formula & space group & theory & modulus of rigidity [GPa] & elastic modulus [GPa] & Poisson's coefficient ν & calculated density [g/cm^3] & bulk modulus of elasticity [GPa] & elastic anisotropy (universal index) & experiment \\
\hline
SnAu$_2$ & No. 139 & DFT-r2SCAN & 20.5 & 57.3 & 0.40 & 14.1 & 88.7 & 1.2 & - \\
Y3Mg2Ru & Cmmm & DFT-r2SCAN & 28.6 & 73.3 & 0.28 & 4.63 & 54.0 & 0.92 & - \\
In$_3$ZnBa$_4$ & No. 123 & DFT-r2SCAN & 15.1 & 37.4 & 0.24 & 5.29 & 24.1 & 1.0 & - \\
Zn$_2$Sc & No. 194 & DFT-r2SCAN & 59.2 & 146 & 0.23 & 5.89 & 91.8 & 0.00 & - \\
MoV$_5$Sb$_2$ & No. 115 & DFT-r2SCAN & 98.9 & 254 & 0.28 & 8.21 & 196 & 0.22 & - \\
GaAuAgCu & No. 216 & DFT-r2SCAN & 19.8 & 56.4 & 0.43 & 11.9 & 129 & 37 & - \\
LaBS$_3$ & No. 33 & DFT-r2SCAN & 24.1 & 63.3 & 0.31 & 3.84 & 54.2 & 1.2 & - \\
Nb$_3$Ba$_4$O$_{10}$ & No. 139 & DFT-r2SCAN & 73.5 & 189 & 0.29 & 6.54 & 149 & 0.28 & - \\
Al$_{12}$Co$_4$Y$_3$ & No. 194 & DFT-r2SCAN & 97.6 & 231 & 0.18 & 4.64 & 121 & 0.01 & - \\
SnCs$_3$PSe$_7$ & No. 2 & r2SCAN+rVV10 & 7.3 & 18.7 & 0.28 & 4.36 & 13.9 & 1.4 & density 4.297 g/cm³ (triclinic, single crystal, X-ray density) \\
Zn$_2$Mg$_7$Ca$_3$ & No. 166 & DFT-r2SCAN & 22.7 & 56.2 & 0.24 & 2.30 & 35.6 & 0.25 & - \\
SnCuAg$_2$Te$_4$ & No. 121 & r2SCAN+rVV10 & 12.1 & 33.7 & 0.39 & 6.22 & 50.1 & 0.98 & - \\
WRhCr$_2$O$_8$ & No. 65 & r2SCAN+U & 110 & 286 & 0.30 & 6.91 & 234 & 1.8 & - \\
Zr$_4$CAs$_2$N & No. 164 & DFT-r2SCAN & 111 & 274 & 0.24 & 6.94 & 173 & 0.26 & - \\
InPdNiSc & No. 216 & DFT-r2SCAN & 48.0 & 128 & 0.34 & 8.26 & 132 & 1.0 & - \\
Ca$_4$As$_2$S & No. 122 & DFT-r2SCAN & 29.2 & 72.8 & 0.24 & 3.30 & 47.2 & 0.36 & - \\